DFT results

[PET-MAD-S 1.6 (machine-learned potential)] MgBeSi₂As₄ (I4̄): formation energy = -0.31 eV/atom
[WC] CuIn₂PSe₂ (I4̄m2): formation energy = -0.31 eV/atom
[PBEsol] AlB₃N₃P (Cm): formation energy = -0.70 eV/atom
[r2SCAN] Cs₃Bi₃Te₂SSe₃ (Cm): formation energy = -0.83 eV/atom
[PBEsol] BaCu₂SiSe₂Te₂ (C2): formation energy = -0.59 eV/atom
[HSE06] Ga2Al2PBi3 (Amm2) (remark: doubtful: it includes the strain energy of another functional's geometry): formation energy = -0.09 eV/atom
[PET-MAD-S 1.6 (machine-learned potential)] Be₂ZnSSe₂ (Cmc2₁): formation energy = -0.99 eV/atom
[LDA] CsBrF₂ (Pnnm): formation energy = -2.02 eV/atom
[TM] SnZr₃SSe₇ (P3m1) (remark: doubtful: it includes the strain energy of another functional's geometry): formation energy = -1.19 eV/atom
[SevenNet-l3i5 (machine-learned potential)] Nb₄InC₂S (P6̄m2): formation energy = -0.66 eV/atom
[HSE06] Ag₂ZnSn intermetallic (Cmmm) (remark: doubtful: it relaxed to a cell whose proportions differ from the given one's by over 8%): formation energy = 0.07 eV/atom
[LDA] ordered Mg₀.₂₅Cd₀.₅Hg₀.₂₅Te (Amm2): formation energy = -0.42 eV/atom
[PBEsol] Tl3PO4 (P63): formation energy = -1.54 eV/atom
[SevenNet-0 (machine-learned potential)] YScAl2N4 (R3m): formation energy = -1.36 eV/atom
[PBEsol] ordered Al₀.₅Ga₁.₅Se₃ (P1): formation energy = -0.62 eV/atom
[r2SCAN] Na₄RaP₂ (sodium radium phosphide) (R3̄m): formation energy = -0.63 eV/atom
[LDA] ordered ScGa₀.₅Al₁.₅P₃ (P31m): formation energy = -0.64 eV/atom
[SevenNet-l3i5 (machine-learned potential)] Na₃HgF₆ (sodium mercury fluoride) (R3): formation energy = -2.19 eV/atom
[rev-vdW-DF2] Sr2Ir (Fm-3m): formation energy = -0.11 eV/atom
[OFR2] TaVN (tantalum vanadium nitride) (P3̄m1): formation energy = -0.96 eV/atom
[r2SCAN] InGa3SbAs3 (Pm): formation energy = -0.36 eV/atom
[MACE-MPA-0 (machine-learned potential)] Ti₃TaGa₂N₂ (titanium tantalum gallium nitride) (P3m1): formation energy = -1.10 eV/atom
[vdW-DF3-opt1] Li₂AgAs (lithium silver arsenide) (P6₃/mmc): formation energy = -0.50 eV/atom
[AM05] Hg₇S₂Se₃Te₂ (R3m) (remark: doubtful: it includes the strain energy of another functional's geometry): formation energy = -0.25 eV/atom
[SevenNet-0 (machine-learned potential)] ordered Cs₀.₅Li₀.₅S (Imm2): formation energy = -0.87 eV/atom
[r2SCAN] Ba₂CaSnSe₃S (Pm): formation energy = -1.84 eV/atom
[HSE06] SrGaTaSe5 (C2/c) (remark: doubtful: it includes the strain energy of another functional's geometry): formation energy = -1.04 eV/atom
[WC] KGeSb (P3m1): formation energy = -0.30 eV/atom
[rMS-RPBEl] LiNbO3-type magnesium metasilicate: formation energy = -2.47 eV/atom; vs experiment: MgSiO3 (I): formation enthalpy = -1548.9 kJ/mol (298.15 K, HF solution calorimetry)
[r2SCAN] BaSrZnTeO₆ (F4̄3m): formation energy = -2.21 eV/atom
[PET-OMAD-S (machine-learned potential)] ordered Zr₀.₂₅Ti₀.₇₅C (Pm3̄m): formation energy = -0.85 eV/atom
[PET-MAD-S 1.6 (machine-learned potential)] Hf₃N (hafnium nitride) (R3̄c): formation energy = -1.07 eV/atom